Simulation summary

Crystal  Symmetry  Case  Functional  Remark  Energy relative to the P3m1 order with 25% unlike pairs [meV/atom]
ordered In0.5Ga0.5N  P3m1  P3m1 order with 38% unlike pairs  DFT-PBE  doubtful: it includes the strain energy of another functional's geometry  0.876
ordered InTe0.5Se0.25S0.25  P3m1  P3m1 order with 12% unlike pairs  PBE+D3  doubtful: it includes the strain energy of another functional's geometry  -0.140
HfSiC2  P3m1  P3m1 order with 38% unlike pairs  DFT-PBE  doubtful: it includes the strain energy of another functional's geometry  24.48
TaSiC2  P63mc  P3m1 order with 50% unlike pairs  PET-OMAD-S (machine-learned potential)  -  67.67
ordered Sn0.5Si0.5C  P3m1  P3m1 order with 12% unlike pairs  RPBE  doubtful: it includes the strain energy of another functional's geometry  5.635
Pt4S3Se5  P3m1  P3m1 order with 12% unlike pairs  r2SCAN+D3(BJ)  -  0.495
HfTaCN  P3m1  P3m1 order with 62% unlike pairs  DFT-PBE  doubtful: it includes the strain energy of another functional's geometry  -6.157
NbSiC2  P63mc  P3m1 order with 50% unlike pairs  PET-OMAD-S (machine-learned potential)  -  74.93
ordered GaSb0.5As0.5  P3m1  P3m1 order with 38% unlike pairs  PET-OMat-S+D3(BJ) (machine-learned potential)  -  0.602
ordered Cd0.5Zn0.5S  P63mc  P3m1 order with 50% unlike pairs  Stillinger-Weber (force field)  -  0.366
GaAlN2  P3m1  P3m1 order with 12% unlike pairs  DFT-PBEsol  doubtful: it includes the strain energy of another functional's geometry  -0.692
NbMoCN  P3m1  P3m1 order with 62% unlike pairs  DFT-r2SCAN  doubtful: it includes the strain energy of another functional's geometry  15.23
TiSiC2  P3m1  P3m1 order with 38% unlike pairs  rev-vdW-DF2  doubtful: it includes the strain energy of another functional's geometry  27.25
ordered InP0.5As0.5  P3m1  P3m1 order with 12% unlike pairs  WC  doubtful: it includes the strain energy of another functional's geometry  -0.188
InAlN2  P3m1  P3m1 order with 12% unlike pairs  PET-OMat-S (machine-learned potential)  -  -0.268
HfSSe  P-3m1  P-3m1 order with 12% unlike pairs  DFT (LDA)  doubtful: it includes the strain energy of another functional's geometry  -0.181